Simulation summary

Task: estimate the HSE06 result for wolframite-type magnesium wolframate (space group P2/c, No. 13) (uniaxially strained by -1% along [010]).
Answer: electron band mass 2.40 mₑ

Task: estimate the PBEsol result for Cu2CdCo6Si3 (space group Cmmm, No. 65) (remark: without LO-TO splitting).
Answer: highest Γ-point phonon frequency 422 cm^-1

Task: estimate the DD-r2SCANH result for K4Au2PBi (space group Amm2, No. 38) (uniaxially strained by +1% along [100]).
Answer: calculated VBM–CBM gap 1.80 eV

Q: What does r2SCAN0 give for Mg4Ca4Si3Ge (space group I4mm, No. 107) (biaxially strained by +1.5% in the (001) plane, cell otherwise fixed)?
A: The calculated VBM–CBM gap is 1.25 eV.